Compound	Space group	Method	Mixing enthalpy with respect to F4̄3m ScN and F4̄3m InN [meV atom⁻¹]
tetragonal ScInN₂	P4̄m2	DFT (PBE)	5.535
cubic ScIn₃N₄	P4̄3m	SCAN	6.397